First-principles data

1. cubic Ta₂CaBaO₆ (space group Fm3̄m): MACE-MPA-0 (machine-learned potential) shear modulus (VRH average) 67.83 GPa, modulus of elasticity (Hill average) 180.5 GPa, highest zone-center phonon frequency of the computed cell 698.7 cm⁻¹, excess enthalpy over a mechanical mixture of Pm3̄m BaTaO₃ and Pm3̄m CaTaO₃ 14.12 meV/atom, Poisson's ratio (Voigt–Reuss–Hill average) 0.330, polycrystalline longitudinal sound velocity 5.862 km s⁻¹
2. monoclinic PdPtSi₂ (space group P2₁/m): PET-MAD-S 1.6 (machine-learned potential) shear modulus (VRH average) 69.21 GPa, modulus of elasticity (Hill average) 181.0 GPa, Poisson's ratio (Voigt–Reuss–Hill average) 0.307, polycrystalline longitudinal sound velocity 5.008 km s⁻¹, v_t (polycrystal) 2.641 km s⁻¹, Debye temperature derived from elastic moduli 356.7 K
3. monoclinic Zn₈Se₂TeS₅ (space group Pm): Stillinger-Weber (force field) shear modulus (VRH average) 33.81 GPa, modulus of elasticity (Hill average) 89.51 GPa, highest zone-center phonon frequency of the computed cell 444.7 cm⁻¹, excess enthalpy over a mechanical mixture of R3m Zn₄SeTe₃ and R3m Zn₄SeS₃ 23.65 meV/atom, Poisson's ratio (Voigt–Reuss–Hill average) 0.324, polycrystalline longitudinal sound velocity 5.306 km s⁻¹
4. tetragonal GaAlP₂ (space group P4̄m2): PET-MAD-S 1.6 (machine-learned potential) shear modulus (VRH average) 48.10 GPa, modulus of elasticity (Hill average) 120.0 GPa, highest zone-center phonon frequency of the computed cell 429.3 cm⁻¹, excess enthalpy over a mechanical mixture of F4̄3m GaP and F4̄3m AlP 1.512 meV/atom, Poisson's ratio (Voigt–Reuss–Hill average) 0.248, polycrystalline longitudinal sound velocity 6.667 km s⁻¹
5. monoclinic W₃TaGe₄Si₄ (space group Cm): MACE-MPA-0 (machine-learned potential) shear modulus (VRH average) 143.8 GPa, modulus of elasticity (Hill average) 352.0 GPa, highest zone-center phonon frequency of the computed cell 345.0 cm⁻¹, excess enthalpy over a mechanical mixture of Cm WGeSi and Cm TaGeSi 1.901 meV/atom, Poisson's ratio (Voigt–Reuss–Hill average) 0.224, polycrystalline longitudinal sound velocity 6.131 km s⁻¹
6. tetragonal GaAl₂BAs₄ (space group P4̄2m): GFN1-xTB (tight binding) shear modulus (VRH average) 35.04 GPa, modulus of elasticity (Hill average) 91.45 GPa, highest zone-center phonon frequency of the computed cell 466.8 cm⁻¹, excess enthalpy over a mechanical mixture of P4̄3m Al₃GaAs₄ and P4̄3m GaB₃As₄ 26.57 meV/atom, Poisson's ratio (Voigt–Reuss–Hill average) 0.305, calculated Vickers hardness (empirical relation) 5.291 GPa
7. tetragonal InAlLi₂Te₄ (space group I4̄): MACE-MPA-0 (machine-learned potential) shear modulus (VRH average) 12.59 GPa, modulus of elasticity (Hill average) 32.60 GPa, highest zone-center phonon frequency of the computed cell 335.8 cm⁻¹, excess enthalpy over a mechanical mixture of I4̄2d LiInTe₂ and I4̄2d LiAlTe₂ -2.329 meV/atom, Poisson's ratio (Voigt–Reuss–Hill average) 0.294, polycrystalline longitudinal sound velocity 3.160 km s⁻¹
8. cubic CdZn₃O₄ (space group Pm3̄m): r2SCAN shear modulus (VRH average) 66.33 GPa, modulus of elasticity (Hill average) 176.9 GPa, Poisson's ratio (Voigt–Reuss–Hill average) 0.334, polycrystalline longitudinal sound velocity 6.068 km s⁻¹, v_t (polycrystal) 3.030 km s⁻¹, Debye temperature derived from elastic moduli 459.2 K
9. Fe3CoNi2 (space group P4/mmm): MACE-MPA-0 (machine-learned potential) shear modulus (VRH average) 63.08 GPa, modulus of elasticity (Hill average) 167.3 GPa, elastic constant C11 277.6 GPa, elastic constant C12 60.75 GPa, elastic constant C13 134.1 GPa, elastic constant C33 231.8 GPa
10. cubic TiHfSr₂O₆ (space group Fm3̄m): PBEsol shear modulus (VRH average) 106.5 GPa, modulus of elasticity (Hill average) 267.1 GPa, Poisson's ratio (Voigt–Reuss–Hill average) 0.254, polycrystalline longitudinal sound velocity 7.060 km s⁻¹, v_t (polycrystal) 4.055 km s⁻¹, Debye temperature derived from elastic moduli 573.9 K
11. monoclinic HgMg₅STe₃Se₂ (space group Cm): MACE-MPA-0 (machine-learned potential) shear modulus (VRH average) 14.69 GPa, modulus of elasticity (Hill average) 39.15 GPa, highest zone-center phonon frequency of the computed cell 301.8 cm⁻¹, excess enthalpy over a mechanical mixture of Cm Mg₅HgSTe₅ and Cm Mg₅HgSSe₅ 10.40 meV/atom
12. monoclinic Ga₅InSe₆ (space group Cm): PET-OMat-S+D3(BJ) (machine-learned potential) shear modulus (VRH average) 17.81 GPa, modulus of elasticity (Hill average) 44.70 GPa, Poisson's ratio (Voigt–Reuss–Hill average) 0.255